{"formula": "bare W(110)", "case": "reaction Ru(tmm)(CO)3 → C7H5O3Ru* + H* (by C-H scission; Ru(tmm)(CO)3 = tricarbonyl(trimethylenemethane)ruthenium) at a full inhibitor layer of 3-hexyne (bound by hexyne → C6H9* + ½ H2; 3.4 per nm²), 1.48 nm² cell", "xc": "r2SCAN+rVV10", "remark": "not checked against measurements", "reaction energy (from the separated reactants to the adsorbed products) [eV]": 1.49}
{"formula": "La2O3(0001) (hexagonal phase, clean surface)", "case": "O atom (in C2H3O2; bonded to C, and to 2 La of the surface; one of 2 alike) of reacted acetic acid (split into C2H3O2 (on La) and H (on O)), adsorbed at a surface density of 0.83 × 10¹⁴ per cm²", "xc": "r2SCAN+rVV10", "remark": "other products may be lower", "bond length O-C [Å]": 1.27, "shortest bond length O-La (to the surface) [Å]": 2.69, "longest bond length O-La (to the surface) [Å]": 2.86, "height above the adsorbate-free surface's top heavy atom [Å]": 1.4}
{"formula": "gaseous CHCCHCHCCH", "xc": "PBE0-D3(BJ)", "shortest C-H distance [Å]": 1.060, "longest C-H distance [Å]": 1.08, "shortest C-C distance [Å]": 1.200, "longest C-C distance [Å]": 1.41}
{"formula": "monoclinic HfO2", "sg": "P21/c", "case": "nearest-neighbor Ti_Hf–Va_O pair, charge 0, spin 1, on the O site with 3 Hf at a mean 2.08 Å, about C1 symmetry, nucleus: Hf with 7 O at 2.06 to 2.26 Å, 3.33 Å from the atom with the most spin", "xc": "HSE", "remark": "hardly checked against measurements for such a metal; the isotropic part lacks core polarization", "isotropic ¹⁷⁷Hf hyperfine coupling a [MHz]": 7.19, "axial ¹⁷⁷Hf hyperfine coupling b (A∥ = a + 2b) [MHz]": -0.20}